Computed values

1. isolated system of one neutral magnesium atom and one neutral cadmium atom, head-on impact, CM-frame energies, lowest electronic state obtained: scalar-relativistic MP2 (remark: not checked against measurements) minimum interatomic separation R_min in a collision at 1 eV 2.340 Å, minimum interatomic separation R_min in a collision at 3 eV 1.999 Å, minimum interatomic separation R_min in a collision at 10 eV 1.613 Å, minimum interatomic separation R_min in a collision at 30 eV 1.295 Å, minimum interatomic separation R_min in a collision at 100 eV 1.008 Å, minimum interatomic separation R_min in a collision at 300 eV 0.757 Å
2. zinc blende Al0.75Sc0.25N with O on 12.5% of the anion sites and compensating vacancies on 4.17% of the cation sites, stress-free, one quasi-random Al34Sc12N42O6 cell: r²SCAN (remark: not checked against measurements) ΔE vs. wurtzite (B4) 112.3 meV per formula unit
3. reaction MoH2(cyclo[CCHCHCHCH])(Cp)* → MoH2(Cp)* + cyclo[CCHCHCHCH]* on Mo(110): optB88-vdW//rev-vdW-DF2 (remark: this method puts whole depositions too far uphill) energy of reaction with all species adsorbed separately 0.08 eV
4. amorphous TiO2 with 4.1 OH per nm², bis(cyclopentadienyl)ruthenium adsorbed, 1.46 nm² cell: optB88-vdW//r2SCAN+rVV10 (remark: not checked against measurements; one patch of a glass that a learned potential made) E_ads of the molecule (negative = bound) -1.19 eV
5. alpha-Al2O3, magnesium substitutional on aluminum (Mg_Al), charge +1, spin 1, about C1 symmetry, nucleus: O with 3 Al at 1.84 to 1.92 Å and 1 Mg at 1.96 Å, 4.25 Å from the atom with the most spin: r2SCAN on HSE06 geometries Voronoi atomic spin population ρ 0.101 electrons
6. baddeleyite (ZrO2), antimony substitutional on zirconium (Sb_Zr), charge 0, spin 1/2, about C1 symmetry, nucleus: O with 3 Zr at 2.11 to 2.22 Å, 2.55 Å from the atom with the most spin: HSE06 (remark: this charge is never the stable one; the sign means little, as η is near 1) nuclear quadrupole coupling constant of ¹⁷O 0.74 MHz, EFG asymmetry (V_xx − V_yy)/V_zz 0.98
7. beta-Ga2O3, Tc on Ga's site, on the Ga site with 6 O neighbours at a mean 2.00 Å, net spin 1 μB at charge +3 and 2 μB at charge +2, in a metastable form at charge +3: HSE06 mass-weighted lattice relaxation ΔQ between the +3 and +2 charge states 2.37 amu^½ Å, maximum ionic displacement between the +3 and +2 charge states 0.13 Å
8. zinc-blende AlP (space group F-43m), interstitial N: r2SCAN with HSE06 band edges (remark: a lower state may be missing; such peaks were too low in GaN) emission peak energy for radiative hole capture in charge state -1 1.14 eV
9. a parallel bilayer of HfS2 on ZrS2 in AbC BcA stacking, sites lettered from the bottom, anions in capitals, strained to a common lattice: optB86b-vdW (remark: not checked against measurements) VBM energy with the top-side vacuum level set to zero -6.479 eV, vacuum-aligned CBM (top-side vacuum reference) -5.519 eV
10. hydrolysis of the Si–N bond in the silicon nitride cluster model Si(OH)3-NHSiH3 by water in aqueous solution, pure water, 3 explicit water molecules added, via the associative pathway: ωB97M-V/C-PCM//B3LYP-D4 (remark: this method missed its lab check; ωB97M-V's Si-N barriers are far below those from measured etch rates) activation free energy at 25 °C (largest rise from the reactants or any earlier minimum) 88.2 kJ/mol, log10 k (Eyring, per bond, k in s⁻¹, 25 °C, pure water) -2.7
11. Al (space group No. 225), brittle cleavage along a (111) sheet of Ir solutes occupying Al lattice sites, iridium sheet concentration 3.63/nm², equivalent to 1 in every 4 primitive planar cells, neutral supercell, split at an interlayer distance of 2.30 Å: RPBE on rescaled r2SCAN geometries (remark: not checked against measurements) change in rigid work of separation per Ir atom relative to the pure crystal 0.56 eV, ideal cleavage strength (rigid separation, estimated at the opening where the r2SCAN stress peaks) 13.6 GPa, relative change in peak traction compared with the pure crystal, estimated at the r2SCAN peak opening 26.2 %
12. amorphous In-Ga-Zn oxide (In:Ga:Zn = 2:2:1), O atom (bonded to 3 In and 1 Ga; 2.68 Å from the defect) at interstitial H (charge -1; as H on metal; nearest metals Ga at 1.8 Å, In at 2.0 Å, In at 2.7 Å, In at 3.0 Å and Ga at 3.0 Å): r²SCAN (remark: such values missed their lab check; a learned potential made the glass; usually not the lowest form at this charge) nuclear quadrupole coupling constant C_Q of ¹⁷O 3.38 MHz, electric-field-gradient (EFG) asymmetry η 0.87
13. elementary step CH3OH* + * → CH2OH* + H* on tetragonal WSi2(112) with Si termination: harmonic transition-state theory on optB88-vdW//rev-vdW-DF2 (remark: the same calculation in rev-vdW-DF2 missed its lab check on barriers) log10 of the forward rate constant in s⁻¹ at 200 °C -2.0, log10 of the forward rate constant in s⁻¹ at 300 °C 0.6, log10 of the forward rate constant in s⁻¹ at 400 °C 2.4, base-10 logarithm of the per-site reverse rate constant in s⁻¹ at 300 °C and unit coverages -4.2, log10 of the reactive sticking probability at 300 °C -9.8
14. amorphous InGaZnO_x (In/Ga/Zn molar ratio 2/1/1), O atom (bonded to 3 In and 1 Zn; 3.16 Å from the defect) at an O vacancy holding one H (charge +1; as H on metal; the missing O was bonded to 1 In and 2 Ga; nearest metals Ga at 1.8 Å, In at 2.0 Å, Ga at 2.7 Å, Zn at 3.2 Å and In at 3.3 Å): r²SCAN (remark: not checked against measurements; a learned potential made the glass; without the cell's charged background, about 0.2 eV higher per unit of positive charge; with the core hole its sign may differ) initial-state contribution to the O 1s binding energy shift from the average over O atoms in the defect-free film 0.12 eV, initial-state ΔBE(O 1s) vs. the same atom without the defect -0.02 eV
15. bond scission of adsorbed RuO4 that gives RuO3* and O* on ruthenium (10-15): non-spin-polarized r2SCAN+rVV10//rev-vdW-DF2 (remark: the same calculation in rev-vdW-DF2 missed its lab check; these minima needn't be the lowest) E_a,fwd (from the adjacent pre-TS minimum) 0.103 eV, activation energy for the back reaction from the local minimum just after the saddle point 0.189 eV
16. the aqueous cleavage of the Si-N bond of Si(NH2)2(OH)-NHSiH3 (a cluster model of silicon nitride) by water, 3 further explicit waters, in pure water, associative path: PBE0-D3(BJ)/SMD//B3LYP-D4 (remark: this method missed its lab check) ΔG_IM4 relative to the sum of the isolated reactants (adduct, T = 25 °C) 12.5 kJ/mol, free-energy difference at 25 °C (fifth transition state, with Si–N cleavage, minus separated reactants) 18.5 kJ/mol, free energy of the product complex with respect to the isolated reactants at 25 °C -40.9 kJ/mol
17. interstitial oxygen in amorphous indium zinc oxide (In:Zn = 1:1), at a site where it rests at charge 0 as a peroxide ion, with O bonded to Zn at 1.97 Å, In at 2.33 Å, In at 2.40 Å, and O bonded to In at 2.17 Å, Zn at 2.35 Å, In at 2.38 Å: HSE06 (remark: a learned potential made the glass; not checked against measurements, and a related check on crystals missed; a single hole may be bound too weakly; one site in one model) trap depth E_c − E_t (0/-1) 0.09 eV, trap depth E_c − E_t (-1/-2) 0.82 eV, acceptor ionization energy (0/-1) 1.84 eV, trap level E_t − E_v (-1/-2) 1.12 eV
18. 3C polytype of SiC (F-43m) in which aluminum substitutes for 1.56% of the carbon atoms (7.6×10²⁰ dopants per cm³), neutral dopants in a periodic supercell, undoped r2SCAN lattice parameters, without SOC: r²SCAN (remark: not checked against measurements) doping-induced shift ΔE of the lowest sublevel of the split CB edge for minority-spin electrons -0.043 eV, spectral weight, lowest split CBM level (minority spin) 31 %, energy of the second-lowest minority-spin CBM-derived level relative to the undoped CBM 0.047 eV, CBM spectral weight in the second lowest of its split levels (minority spin) 66 %
19. SrIn4 intermetallic (space group No. 12), structure optimized with r2SCAN, axes chosen so that a > c > b: HSE06 v_F (Fermi-surface average) 8.51 ×10⁵ m/s
20. gas-phase silylation Ru(MeCp)2 + SiH4 → Ru(MeCp)(SiH3) + MeCpH, MeCpH: 1-methylcyclopentadiene: ωB97M-V//ωB97X-D3(BJ) quantum tunnelling correction factor at 100 °C from the Eckart model for the highest transition state 1, quantum tunnelling correction factor at 200 °C from the Eckart model for the highest transition state 1, quantum tunnelling correction factor at 300 °C from the Eckart model for the highest transition state 1, quantum tunnelling correction factor at 400 °C from the Eckart model for the highest transition state 1
21. Hf2PdSb3 (hafnium palladium antimonide) (space group No. 115), cell and coordinates from the r²SCAN meta-GGA: HSE06 + Boltzmann transport with a constant mean free path (remark: the same calculation in r2SCAN missed its lab check; so anisotropic that a polycrystal's value can lie far from the mean) ordinary R_H at 295 K (H ∥ a, low-field limit, negative if electron-like) 9.14 ×10⁻¹⁰ m³/C, ordinary weak-field Hall coefficient at 295 K with the field along the c axis (negative for electron-like carriers) -0.971 ×10⁻¹⁰ m³/C, ordinary R_H at 295 K (low-field limit, directional average, negative if electron-like) 5.77 ×10⁻¹⁰ m³/C
22. CH3CH2CH2CH2(a) → CH3CH2CH2CH(a) + H(a) on the Si-terminated (110) face of Mo3Si: harmonic transition-state theory on RPBE//rev-vdW-DF2 log10 of the forward rate constant in s⁻¹ at 200 °C 4.2, log10 of the forward rate constant in s⁻¹ at 300 °C 5.8, log10 of the forward rate constant in s⁻¹ at 400 °C 7.0, base-10 logarithm of the per-site reverse rate constant in s⁻¹ at 300 °C and unit coverages 12.9
23. amorphous SiO2 surface with an OH density of 4.1 nm⁻², Mo(CO)6 adsorbed on a full inhibitor layer of pivalic acid (bound by tBuCOOH + OH* → C5H9O2* + H2O; 2.8 per nm²), less one molecule per cell,, slab cell with a surface area of 1.45 nm²: transition-state theory on HSE06-D3(BJ)//r2SCAN+rVV10 (remark: not checked against measurements; one patch of a glass that a learned potential made; the slab has a lower form; with estimated vibrations) Arrhenius parameter E_a of molecular desorption at 250 °C 0.63 eV, log10 k_des (k_des in s⁻¹) for desorption of the intact molecule at 150 °C 8.9, log10 k_des (k_des in s⁻¹) for desorption of the intact molecule at 250 °C 10.3, log10 k_des (k_des in s⁻¹) for desorption of the intact molecule at 350 °C 11.3
24. gallium zinc oxide (amorphous, 1 Ga per 2 Zn), O atom (bonded to 1 Ga and 3 Zn; 2.91 Å from the defect) at interstitial H (charge +1; as a hydroxyl; nearest metals Zn at 2.5 Å, Zn at 2.5 Å, Zn at 2.7 Å, Zn at 2.9 Å and Zn at 3.2 Å): HSE06 on r2SCAN geometries (remark: such values missed their lab check; a learned potential made the glass; includes a lasting rearrangement of the glass) nuclear quadrupole coupling constant C_Q of ¹⁷O 2.08 MHz
25. SrBi3 intermetallic (space group No. 221), cell and coordinates from the r²SCAN meta-GGA: HSE06 + Boltzmann transport with a constant relaxation time (remark: the same calculation in r2SCAN missed its lab check on Hall coefficients for a constant mean free path; without dispersion, so weakly bound layers or chains may lie too far apart) low-field ordinary Hall constant at 295 K (positive if hole-like) 1.12 ×10⁻¹⁰ m³/C
26. a-MoO3 surface (4.1 OH nm⁻²) representing the native oxide of molybdenum, reaction butanal → C4H7O* + H* (as an enolate), slab cell with a surface area of 1.46 nm²: r2SCAN+rVV10 (remark: one patch of a glass that a learned potential made) length of the H-O bond created by the reaction, measured in the product 0.98 Å, length of the O-Mo bond created by the reaction, measured in the product 1.89 Å
27. AlN (aluminum nitride) (space group No. 186), edge-type threading dislocation, Burgers vector 1/3⟨11-20⟩, line along [0001], glide plane (1-100), core structure: open 10 ring, dipole array with cores 18 Å apart: dielectric-dependent r2SCAN hybrid on r2SCAN geometries (remark: the same calculation in r2SCAN missed its lab check; depends a little on where the elastic correction puts the line; microscopy shows another core structure; its two lowest structures tie in other cells; the structures' cores lie at unlike spacings) relative core energy ΔE_core (vs the r2SCAN ground-state core) 0.185 eV/Å
28. gaseous BrF2, name: bromine difluoride: ωB97M-V//ωB97X-D3(BJ) proportion of Br 4p character in the extra electron's orbital in the optimised anion structure 71 %, proportion of F 2p character in the extra electron's orbital in the optimised anion structure 29 %, excess-electron orbital RMS radius (optimised anion) 1.5 Å
29. Sb adatom on porous free-standing graphene lacking one six-atom ring, the 6 dangling-bond edge atoms each capped by one F, at the relaxed adatom position: r2SCAN+rVV10 electrons lost by Sb according to Bader charge analysis 0.03 e, μ_Sb (Hirshfeld) 2.92 Bohr magnetons, total spin magnetic moment 3 Bohr magnetons, shortest Sb–F distance d_min 3.65 Å
30. hydroxylated (-111) surface of monoclinic HfO2 with 2.3 terminal and 2.3 bridging OH groups per nm², C atom (bonded to 2 O and C, and to O of the surface) of intact adsorbed CF3COOH, at a coverage of 0.76/nm²: PBEsol ΔSCF on r2SCAN+rVV10 geometries (remark: its lab check passed, but had no case like this; at best metastable, as a reacted form is lower; a bond of the surface opens) E_B(C 1s) (adsorbate-free surface E_vac = 0, calibrated to one experimental line) 294.37 eV
31. P42/nmc-phase Hf0.25Zr0.75O2 with 4.69% O-site vacancies left uncompensated, zero stress, one Zr24Hf8O61 special quasirandom structure (SQS): r2SCAN+rVV10 (remark: not checked against measurements) mean optical dielectric constant 5.79
32. gaseous AlCl2(NHMe)⁺, doublet, cation of: dichloro(methylamido)aluminium: ωB97X-D3(BJ) Hirshfeld charge q(Al) 0.69 e, Hirshfeld net atomic charge on each chlorine -0.09 e, Hirshfeld charge on the methylamido ligand 0.48 e, Hirshfeld spin population on the Al atom 0.05, integrated spin density on each Cl atom (Hirshfeld partitioning) 0.00, Hirshfeld spin population on the methylamido ligand 0.94